DFT results

a-SiC0.123N0.632 (mass density 2.691 g cm⁻³) by r2SCAN with HSE06's shift (remark: a learned potential made the glass; this method failed a lab check: refractive index) → index of refraction at 633 nm 3.056
a-In29.1W6.8O64.1 by r2SCAN (remark: a learned potential made the glass) → static dielectric constant 18.0
a-Si–Y–Mg–Ti–O–N (18.3 at.% Si, 11.6 at.% Y, 8.3 at.% Mg, 3.3 at.% Ti, 37.4 at.% O and 21 at.% N) by HSE06 (remark: a learned potential made the glass) → computed electronic band gap taking tail states into account 3.50 eV
a-In21.5Sn11Zn6.7O60.9 by r2SCAN+rVV10 (remark: a learned potential made the glass) → mass density 6.670 g cm⁻³, Young's modulus (Y) 112 GPa, mean number of nearest neighbours around a cation 5.54, average bond length d_avg 2.113 Å, formation energy relative to the pure elements -1.76 eV atom⁻¹
(Al2O3)0.289(Ta2O5)0.273(HfO2)0.438 glass by r2SCAN+rVV10 (remark: a learned potential made the glass) → mass density 6.882 g cm⁻³, Young's modulus (Y) 116 GPa, mean number of nearest neighbours around a cation 5.44, average bond length d_avg 1.964 Å, formation energy relative to the pure elements -3.27 eV atom⁻¹
a-GaSbTeSe (atomic ratio Ga:Sb:Te:Se = 17:15:62:6) by r2SCAN with HSE06's shift (remark: a learned potential made the glass; this method failed a lab check: Tauc gap, between like materials) → computed Tauc bandgap Eg 0.781 eV
a-Si–Al–Y–Ta–O–N (14.7 at.% Si, 11.3 at.% Al, 7.2 at.% Y, 4.5 at.% Ta, 49.8 at.% O and 12.5 at.% N) by a learned potential → mass density 3.991 g cm⁻³, total atomic number density 76.35 atoms/nm³, mean cation co-ordination number 4.716
a-In16.5Zn10.7Al9.5Sn4.5O58.8 by r2SCAN (remark: a learned potential made the glass) → static dielectric constant 12.9
amorphous Si31H27B23N19 at 2.124 g/cm³ by r2SCAN+rVV10 (remark: a learned potential made the glass) → Young's modulus (Y) 108 GPa, average bond length d_avg 1.883 Å, formation energy relative to the pure elements -0.255 eV atom⁻¹, P 2.2 GPa
a-Si18.2La13.5Al4.7O63.6 by a learned potential → mass density 4.022 g cm⁻³, total atomic number density 68.70 atoms/nm³, mean cation co-ordination number 5.217
amorphous Si94Zn6 oxide by r2SCAN+rVV10 (remark: a learned potential made the glass) → mass density 2.326 g cm⁻³, Young's modulus (Y) 62.9 GPa, mean number of nearest neighbours around a cation 3.94, average bond length d_avg 1.630 Å, formation energy relative to the pure elements -2.90 eV atom⁻¹
amorphous Hf51W23La17Al9 oxide by r2SCAN with HSE06's shift (remark: a learned potential made the glass) → computed Tauc bandgap Eg 4.22 eV, index of refraction at 633 nm 2.026
a-SiBN:H (36 at.% Si, 21 at.% B, 16 at.% N and 27 at.% H, mass density 2.413 g cm⁻³) by r2SCAN with HSE06's shift (remark: a learned potential made the glass; this method failed a lab check: refractive index) → index of refraction at 633 nm 3.083
a-In26.6Al7.8Si2.3Sn2.3O60.9 by r2SCAN with HSE06's shift (remark: a learned potential made the glass) → index of refraction at 633 nm 1.992
a-GeSiTe (atomic ratio Ge:Si:Te = 23:37:40) by r2SCAN with HSE06's shift (remark: a learned potential made the glass) → index of refraction at 1550 nm 3.935
a-Mg–Si–Ti–O–N (20 at.% Mg, 18.3 at.% Si, 3.3 at.% Ti, 48.4 at.% O and 9.9 at.% N) by a learned potential → mass density 2.812 g cm⁻³, total atomic number density 81.66 atoms/nm³, mean cation co-ordination number 4.466
a-Ti13.3Nb3.6Bi2.7Te13.6O66.8 by r2SCAN with HSE06's shift (remark: a learned potential made the glass) → computed Tauc bandgap Eg 3.73 eV, index of refraction at 633 nm 2.260
a-GaGeTe (atomic ratio Ga:Ge:Te = 11:8:81) by a learned potential → mass density 5.461 g cm⁻³, total atomic number density 28.15 atoms/nm³, average coordination number 2.629
a-Al–Zr–Hf–O–N (27.5 at.% Al, 11.4 at.% Zr, 3.4 at.% Hf, 31.8 at.% O and 26 at.% N) by r2SCAN with HSE06's shift (remark: a learned potential made the glass) → computed Tauc bandgap Eg 3.67 eV, index of refraction at 633 nm 2.123
amorphous Ta44Zr37Hf19 oxide by r2SCAN (remark: a learned potential made the glass) → static dielectric constant 18.3
a-Bi20.7Nb9.1Ga4.7Al1.8O63.6 by r2SCAN with HSE06's shift (remark: a learned potential made the glass) → computed Tauc bandgap Eg 3.59 eV, index of refraction at 633 nm 2.199
a-Hf–Sc–Al–Zr–O–N (16.3 at.% Hf, 10.9 at.% Sc, 8.5 at.% Al, 3.1 at.% Zr, 47.7 at.% O and 13.5 at.% N) by r2SCAN+rVV10 (remark: a learned potential made the glass) → mass density 6.731 g cm⁻³, Young's modulus (Y) 161 GPa, mean number of nearest neighbours around a cation 5.74, average bond length d_avg 2.078 Å, formation energy relative to the pure elements -3.17 eV atom⁻¹
a-Al–Hf–O–N (31.4 at.% Al, 11.6 at.% Hf, 30.2 at.% O and 26.8 at.% N) by r2SCAN with HSE06's shift (remark: a learned potential made the glass) → computed Tauc bandgap Eg 4.07 eV, index of refraction at 633 nm 2.072
a-AgGeTe (atomic ratio Ag:Ge:Te = 7:9:84) by r2SCAN with HSE06's shift (remark: a learned potential made the glass) → index of refraction at 1550 nm 4.996
a-Si21.4Mg12.2Al4.6O61.8 by r2SCAN (remark: a learned potential made the glass) → static dielectric constant 6.53
amorphous Ta62Zr27Si6Ba5 oxide by r2SCAN with HSE06's shift (remark: a learned potential made the glass) → computed Tauc bandgap Eg 4.84 eV, index of refraction at 633 nm 2.059
amorphous Zr88Y12 oxynitride with 23% N by r2SCAN (remark: a learned potential made the glass) → static dielectric constant 25.2
a-Si–Y–Sc–O–N (27.5 at.% Si, 6.5 at.% Y, 4.2 at.% Sc, 43.3 at.% O and 18.5 at.% N) by HSE06 (remark: a learned potential made the glass) → computed electronic band gap taking tail states into account 4.54 eV
As20Te42Se18S20 glass by r2SCAN+rVV10 (remark: a learned potential made the glass) → mass density 4.657 g cm⁻³, Young's modulus (Y) 15.7 GPa, average coordination number 2.30, average bond length d_avg 2.528 Å, formation energy relative to the pure elements 0.0453 eV atom⁻¹
a-Zn17.9Ge9.6Sn9.2Ga3.2O60.2 by r2SCAN (remark: a learned potential made the glass) → static dielectric constant 11.8
a-Ti21.7Al9.6Ta3.1O65.6 by r2SCAN+rVV10 (remark: a learned potential made the glass) → mass density 4.208 g cm⁻³, Young's modulus (Y) 122 GPa, mean number of nearest neighbours around a cation 5.36, average bond length d_avg 1.914 Å, formation energy relative to the pure elements -3.24 eV atom⁻¹
a-Zr18.1Hf11.3Al4.8O65.9 by r2SCAN (remark: a learned potential made the glass) → static dielectric constant 20.6